We ran DFT-LDA on NaCl-type MgO with 1 Be substituted for Mg per 16 formula units (monodomain R3m phase under (111) epitaxial strain of 0%, referred to pseudocubic axes a ≤ b ≤ c, fixed-strain response at 0 K) (remark: not checked against measurements; r2SCAN+rVV10 misses the rise in permittivity seen in real (Be,Mg)O films) and found that its cross-plane relative permittivity ε$_{r}$ from the D–E chord between ±1 MV/cm is 9.77, its out-of-plane ΔP at 1 MV/cm is 0.78 μC cm⁻² and its stored energy density U (E = 1 MV/cm, out of plane) is 0.39 J/cm³. We ran HISS on fluorine interstitial defect in amorphous In-Ga-Zn oxide of metal composition In:Ga:Zn = 4:1:1 (fluoride site at q = -1, F–In bond lengths 2.08, 2.15 and 2.26 Å, E$_{F}$ at the CBM, referenced to ½F$_{2}$) (remark: a learned potential made the glass; not checked against measurements; one site in one model) and found that its E^f (q = -1) is -3.43 eV. We ran DFT-LDA on antipolar orthorhombic (Pbca) Hf0.5Zr0.5O2 with Ge on 3.12% of the cation sites and uncompensated vacancies on 3.12% of the O sites (stress-free, one quasi-random Zr16Hf15GeO62 cell) (remark: not checked against measurements) and found that its min(a$_{pc}$, b$_{pc}$, c$_{pc}$) is 4.957 angstrom, its intermediate edge length of the pseudocubic cell is 5.027 angstrom and its max(a$_{pc}$, b$_{pc}$, c$_{pc}$) is 5.194 angstrom. We ran RPBE on a 2-atom Al cluster on TiN(111), with a full layer of O in the places of the next N (lowest form found, unreacted with the surface) (remark: the same calculation in r2SCAN+rVV10 missed its lab check; an idealized termination) and found that its per-atom dissociation energy of the supported cluster into isolated adatoms is -0.13 eV, its ΔE for detaching one adatom to infinite separation on the surface is -0.26 eV, its E$_{form}$ per atom (vs. bulk metal) is 0.28 eV and its average binding energy per atom of the supported cluster, free-atom reference (positive = bound) is 2.88 eV. We ran PBEsol on HSE06 geometries on Al on Ga's site next to a vacancy of Ga in InGaZnO4 (space group P2/m) (Ga and Zn ordered in rows, charge -2, spin 1/2, about Cs symmetry, nucleus: In with 6 O at 2.16 to 2.24 Å, 3.08 Å from the atom with the most spin) (remark: the isotropic part lacks core polarization) and found that its isotropic part of the ¹¹⁵In hyperfine interaction is -11.6 MHz and its axial hyperfine parameter b for indium-115 (with A∥ = a + 2b) is -0.32 MHz. When an excess Rh atom in non-crystalline Ti$_{37}$Al$_{27}$C$_{36}$ (largest-void insertion with ionic relaxation, mean of the per-site values) is calculated with r2SCAN meta-GGA (remark: not checked against measurements; a learned potential made the glass), the E$_{sol}$ vs. bulk Rh is -1.45 eV. We ran r²SCAN on r²SCAN+rVV10 geometries on a surface Ti atom (bonded to 7 Si, and to N of the adsorbate; 0.2 Å above the adsorbate-free surface's top heavy atom) beside intact adsorbed SiMe3(NMe2) on bare (001) surface of C54-TiSi$_{2}$ (adsorbed at an areal density of 0.64/nm²) (remark: the thin slab distorts; the surface is metastable, as it has a lower form; a bond of the surface opens) and found that its net Bader charge of the titanium atom in the ground state is 1.33 e and its Q$_{Bader}$ of Ti (final state, incl. core-hole charge) is 0.93 e. When a cubic-derived (Fm-3m) ZrO$_{2}$ (111) film with 5 layers of metal ions and vacuum on both sides (at -3% biaxial strain, bare, held to its symmetry) is calculated with r²SCAN+rVV10 (remark: not checked against measurements), the E$_{rel}$ of the parent bulk at equal strain (ref. unstrained bulk m-phase, P21/c) is 200.0 meV per cation. When the gas-phase reaction MgEt2 + NH3 → MgEt(NH2) + C2H6 is calculated with transition-state theory on CCSD(T)//PBE0-D3(BJ) (remark: not checked against measurements; the barrier from the reactants' complex may be much higher), the log10 of the pseudo-first-order rate constant in s⁻¹ at 100 Pa of co-reactant and 200 °C is 1.8, the log10 of the pseudo-first-order rate constant in s⁻¹ at 100 Pa of co-reactant and 300 °C is 1.9 and the log10 of the pseudo-first-order rate constant in s⁻¹ at 100 Pa of co-reactant and 400 °C is 2.1. When the gas-phase reaction GeHEt3 → GeEt3 + H is calculated with a collision-limit estimate on ωB97M(2)//PBE0-D3(BJ) (remark: not checked against measurements), the log10 of an upper bound on the high-pressure rate constant in s⁻¹ at 200 °C is -22.8, the log10 of an upper bound on the high-pressure rate constant in s⁻¹ at 300 °C is -15.9 and the log10 of an upper bound on the high-pressure rate constant in s⁻¹ at 400 °C is -11.0. When H$_{2}$Se adsorbed on Ru(0001)-(2×2)-O with 0.25 ML O in hcp hollows (coverage 0.99 per nm², reacted: split into SeH (on Ru) and H (on Ru), 1 Se-H bond opened) is calculated with r²SCAN+rVV10 (remark: not checked against measurements; other products may be lower), the adsorption energy of the reacted state relative to the gas-phase molecule (negative if exothermic) is -2.10 eV. We ran PBE0-D3(BJ)/SMD//B3LYP-D4 on the aqueous reaction HF + H6O9Si3 (SMILES O[Si]1(O)O[Si](O)(O)O[Si](O)(O)O1) → Si(OH)3(OSi(OH)2(OSiF(OH)2)) (undissociated species, c = 1 mol/L, pure H2O as implicit solvent only) (remark: checked against only a few measurements; the continuum hydrates HF too weakly) and found that its free-energy change ΔG from reactants to products at 25 °C is -17.2 kJ mol⁻¹. We ran DD-r²SCAN on La on Hf's site in monoclinic HfO2 (space group P21/c) (in its lowest form at each charge) (remark: not checked against measurements) and found that its E(0/−1) - E$_{VBM}$ is 1.20 eV, its pressure coefficient of the energy separation from the VBM up to the (0/-1) level is 8 meV/GPa and its pressure coefficient of the (0/-1) transition level relative to the conduction band, as depth below the CBM is 0 meV/GPa. When the initial uptake of tetrakis(tert-butoxo)hafnium with no inhibitor on bare Cu(111) versus AlN(0001), with NH2 on three in four of the top Al atoms and NH3 on the rest (precursor at 10 Pa) is calculated with transition-state theory on r²SCAN+rVV10 (no better than guessing on published processes) (remark: this method missed its lab check on sticking probabilities; first steps on ideal surfaces, not a film's selectivity; this approach missed its lab check on selectivity), the log10 of the Cu(111)/AlN uptake rate ratio at 150 °C is 11.4 and the log10 of the Cu(111)/AlN uptake rate ratio at 250 °C is 10.3. When He bound to a monovacancy in wolfram (space group No. 229) (helium with 14 W in its first coordination shell) is calculated with PBEsol on rescaled r²SCAN geometries (remark: not checked against measurements), the E$_{b}$ of interstitial He to the vacancy (no ZPE, E$_{b}$ > 0 for attraction) is 4.63 eV and the trapping energy of interstitial helium at the vacancy (positive if trapping is favourable, including r2SCAN zero-point energy) is 4.63 eV. We ran ωB97M-V/SMD//B3LYP-D4 on the transition state in the aqueous oxidation of the Ge-Ge bond of GeH2(GeH3)-GeH3 (a cluster model of germanium) by H2O2 with F⁻ (3 further explicit waters, etchant at 1 mol/L, its parts already together, one-step oxidation; at this point: 2 Ge-O bonds form, Ge-Ge breaks, O-O breaks and 2 H transfers) (remark: probably too high, as this functional overestimates saddles with a long O-O bond) and found that its Ge(central)–Ge(leaving) Wiberg index is 0.66, its q$_{IAO}$(central Ge) is 0.26 e, its IAO atomic charge on the departing Ge atom is 0.40 e and its WBI of the forming Ge–O bond is 0.27. When gaseous WSF3 (name: trifluorosulfidotungsten) is calculated with binary-encounter-Bethe (BEB) theory on Hartree-Fock orbitals with an ωB97M-V threshold (remark: not checked against measurements; Hartree-Fock's electronic state may differ from DFT's), the σ$_{ion}$ (total, electron impact, 10 eV) is 0.0765 Å², the σ$_{ion}$ (total, electron impact, 12 eV) is 0.279 Å², the σ$_{ion}$ (total, electron impact, 15 eV) is 1.10 Å², the σ$_{ion}$ (total, electron impact, 20 eV) is 2.57 Å², the σ$_{ion}$ (total, electron impact, 30 eV) is 5.55 Å² and the σ$_{ion}$ (total, electron impact, 50 eV) is 8.35 Å². When the reaction Al(C2H5)2(Cp)* → Al(C2H5)2* + (Cp)* on Al/Sc-terminated Al3Sc(111) is calculated with harmonic transition-state theory on RPBE//rev-vdW-DF2, the log10 of the reverse reaction rate per site in s⁻¹ at unit coverages and 300 °C is -0.6 and the log10 of the reaction probability per gas-surface collision at 300 °C is -10.0. We ran ωB97X-D3(BJ) on gaseous AlFBr⁻ (singlet, anion of: bromofluoroaluminium) and found that its harmonic vibrational wavenumber (mode 1 of 3, in increasing order) is 157 1/cm, its harmonic vibrational wavenumber (mode 2 of 3, in increasing order) is 273 1/cm and its harmonic vibrational wavenumber (mode 3 of 3, in increasing order) is 674 1/cm. When As replacing Al in aluminium nitride (charge -1, spin 1/2, about Cs symmetry, nucleus: Al with 4 N at 1.87 to 1.88 Å, 3.2 Å from the atom with the most spin, mean of 2 alike) is calculated with HSE06 hybrid DFT (remark: this charge is never the stable one), the aluminum-27 nuclear quadrupole coupling eQV_zz/h is 2.82 MHz, the EFG asymmetry parameter η is 0.09, the atomic spin population (Voronoi partitioning) is 0.003 electrons, the site-projected net spin of s character (PAW sphere) is 0.001 electrons and the atomic d spin population ρ$_{d}$ (PAW sphere) is 0.001 electrons. We ran r²SCAN+rVV10 on tetragonal (P42/nmc) HfO2 with Nb on 12.5% of the cation sites and N on 6.25% of the anion sites (stress-free, one quasi-random Hf28Nb4O60N4 cell) and found that its unit-cell volume per cation site is 33.11 Å³. When a 2-atom Ir cluster on Ag(111) (lowest heaped or upright form) is calculated with r²SCAN+rVV10, the shortest Ir-Ir distance in the cluster is 2.24 angstrom, the shortest adsorbate–Ag(surface) distance is 2.57 angstrom, the overall charge state of the cluster from Bader charge analysis is -0.27 e, the sum of the Hirshfeld spin moments of the cluster atoms is 3.0 μ_B and the binding energy of the cluster to the surface, relative to the free cluster in the same frozen geometry (positive if bound) is 2.94 eV. When the surface reaction MoCl$_{5}$_ads → MoCl$_{4}$_ads + Cl_ads on Mo(110) with 6.2 × 10¹⁴ cm⁻² of preadsorbed O (slab cell with a surface area of 1.12 nm²) is calculated with RPBE//rev-vdW-DF2 (remark: the layer rearranges into a higher form than its reference, and a lower one may exist; it may split as it lands; the saddle has no imaginary mode on a rigid slab), the E$_{TS}$ − E$_{IS}$, with the adsorbed reactant as initial state is 0.03 eV. When the reaction C2H3O2* + H* → AcOH at a full inhibitor layer of acetic acid (bound by AcOH + OH* → C2H3O2* + H2O; 3.4 per nm²) on amorphous WO$_{3}$ slab with a surface OH density of 4.1 per nm², modeling the native oxide on tungsten (in-plane cell area 1.46 nm²) is calculated with rev-vdW-DF2//r²SCAN+rVV10 (remark: r2SCAN+rVV10 missed its lab check on layers' densities and losses; a higher saddle may lie on the way; one patch of a glass that a learned potential made), the activation energy E$_{a}$ is 0.76 eV.